With r2SCAN, we obtain for Os$_2$Zn$_2$B (Cmcm) a ΔE for the lowest-energy site swap of two unlike atoms of -0.13 eV. With r2SCAN, we obtain for Hf2SiAs3 (P-4m2) an average volume per atom of 18.1 Å³ per atom. Calculations on Cs2(OH)Cl (P21/m) with HSE06 yield a calculated direct gap E$_g$^dir of 5.63 eV and a bandgap calculated with spin–orbit coupling (SOC) of 5.62 eV. Calculations on PbIn2O5 (Cmcm) with HSE06 yield a calculated direct gap E$_g$^dir of 1.74 eV and a bandgap calculated with spin–orbit coupling (SOC) of 1.58 eV. With r2SCAN, we obtain for Co$_6$Pd$_5$ (P$\bar{1}$) (remark: the magnetic order is undecided) a magnetic moment of 1.23 μB per atom. With r2SCAN+rVV10, we obtain for Li4SiS4 (Cmcm) a crystallographic density D$_x$ of 1.90 g/cm³, an energy above the convex hull of competing phases of 30 meV atom⁻¹ and an atomization energy per atom of 3.93 eV atom⁻¹. Experimentally, Li4SiS4 (orthorhombic, Pnma) has a density of 1.864 g/cm³ (calculated from X-ray cell). With r2SCAN, we obtain for double perovskite Sr2AlTaO6 (Fm-3m) a bulk modulus B of 188 GPa. With HSEsol, we obtain for HgCd16Zn7Se16S8 (Pm) a magnetic moment of 0.00 μB per atom. Calculations on Na$_2$PtH$_2$F$_8$ (C2/m) with DD-r2SCANH with spin-orbit coupling yield a DD-r2SCANH minimum direct gap minus fundamental gap of 0.00 eV. With r2SCAN, we obtain for Mg$_{15}$TaSi$_{16}$O$_{48}$ (Cm) a largest atomic magnetic moment of 1.13 μ_B and a saturation magnetisation μ_0M_s of 0.05 T. With r2SCAN, we obtain for V$_{64}$C$_{15}$S (I$\bar{4}$m2) (no spin) a heat of formation of -0.25 eV atom⁻¹. With r2SCAN, we obtain for the (001) face of Sr2MgUO6 (#14) a surface energy γ of 1.11 J/m2.